Computed values

| Compound | Symmetry | Theory | Remark | Result |
|---|---|---|---|---|
| cubic Zr$_{4}$Os$_{2}$N | Fd$\bar{3}$m, no. 227 | DFT-r2SCAN | - | ratio of the second-greatest to the greatest of the three principal plasma energies 1; share of sunlight that a flat surface absorbs 42 %; transmittance of daylight through a film 10 nm thick 17 %; plasmonic quality −ε1/ε2 at 633 nm 0.00; reflectance at 633 nm 55 %; contrast of the reflectance between polarisations at 633 nm 0 points |
| Sc3PdGa3 | C2/m | DFT-r2SCAN | - | ratio of the second-greatest to the greatest of the three principal plasma energies 0.63; share of sunlight that a flat surface absorbs 44 %; transmittance of daylight through a film 10 nm thick 34 %; plasmonic quality −ε1/ε2 at 633 nm 0.19; reflectance at 633 nm 52 %; contrast of the reflectance between polarisations at 633 nm 7 points |
| NdNi2Si2 | No. 139 | r²SCAN+rVV10 | - | ratio of the second-greatest to the greatest of the three principal plasma energies 0.79; share of sunlight that a flat surface absorbs 44 %; transmittance of daylight through a film 10 nm thick 46 %; plasmonic quality −ε1/ε2 at 633 nm 0.07; reflectance at 633 nm 45 %; contrast of the reflectance between polarisations at 633 nm 5 points |
| cubic Nb$_{3}$Te | Pm$\bar{3}$n, no. 223 | DFT-r2SCAN | - | ratio of the second-greatest to the greatest of the three principal plasma energies 1; share of sunlight that a flat surface absorbs 39 %; transmittance of daylight through a film 10 nm thick 11 %; plasmonic quality −ε1/ε2 at 633 nm 0.00; reflectance at 633 nm 63 %; contrast of the reflectance between polarisations at 633 nm 0 points |
| rhombohedral Sb$_{8}$S$_{3}$ | R$\bar{3}$m, no. 166 | r²SCAN+rVV10 | only rough, in a semimetal | ratio of the second-greatest to the greatest of the three principal plasma energies 1 |
| monoclinic Ca$_{2}$La$_{3}$N$_{4}$ | C2/m, no. 12 | DFT-r2SCAN | only rough, in a semimetal | ratio of the second-greatest to the greatest of the three principal plasma energies 0.50 |
| cubic Nb | Im$\bar{3}$m, no. 229 | DFT-r2SCAN | - | ratio of the second-greatest to the greatest of the three principal plasma energies 1; share of sunlight that a flat surface absorbs 31 %; transmittance of daylight through a film 200 nm thick 0.00 %; plasmonic quality −ε1/ε2 at 555 nm 0.00; reflectance at 555 nm 54 %; contrast of the reflectance between polarisations at 555 nm 0 points |
| cubic Ti$_{3}$AlC$_{4}$ | Pm$\bar{3}$m, no. 221 | DFT-r2SCAN | - | ratio of the second-greatest to the greatest of the three principal plasma energies 1; share of sunlight that a flat surface absorbs 45 %; transmittance of daylight through a film 10 nm thick 30 %; plasmonic quality −ε1/ε2 at 532 nm 0.00; reflectance at 532 nm 45 %; contrast of the reflectance between polarisations at 532 nm 0 points |
| rhombohedral AgSb$_{3}$ | R$\bar{3}$m, no. 166 | r²SCAN+rVV10 | - | ratio of the second-greatest to the greatest of the three principal plasma energies 0.90; share of sunlight that a flat surface absorbs 18 %; transmittance of daylight through a film 200 nm thick 0.00 %; plasmonic quality −ε1/ε2 at 555 nm 1.44; reflectance at 555 nm 82 %; contrast of the reflectance between polarisations at 555 nm 5 points |
| orthorhombic LaMg$_{4}$Zn$_{2}$ | Cmmm, no. 65 | DFT-r2SCAN | - | ratio of the second-greatest to the greatest of the three principal plasma energies 0.88; share of sunlight that a flat surface absorbs 30 %; transmittance of daylight through a film 10 nm thick 23 %; plasmonic quality −ε1/ε2 at 633 nm 0.58; reflectance at 633 nm 67 %; contrast of the reflectance between polarisations at 633 nm 7 points |
| hexagonal Ca$_{5}$CuSi$_{3}$ | P6$_{3}$/mcm, no. 193 | DFT-r2SCAN | - | ratio of the second-greatest to the greatest of the three principal plasma energies 0.54; share of sunlight that a flat surface absorbs 49 %; transmittance of daylight through a film 200 nm thick 0.00 %; plasmonic quality −ε1/ε2 at 555 nm 0.00; reflectance at 555 nm 53 %; contrast of the reflectance between polarisations at 555 nm 12 points |
| CaMg2Cu9 | P63/mmc | DFT-r2SCAN | - | ratio of the second-greatest to the greatest of the three principal plasma energies 0.70; share of sunlight that a flat surface absorbs 21 %; transmittance of daylight through a film 10 nm thick 38 %; plasmonic quality −ε1/ε2 at 633 nm 1.58; reflectance at 633 nm 77 %; contrast of the reflectance between polarisations at 633 nm 6 points |